Simulation summary

crystal, symmetry, theory, calculated Eg [eV]
KLaTiTcO6, P1, r²SCAN, 0.5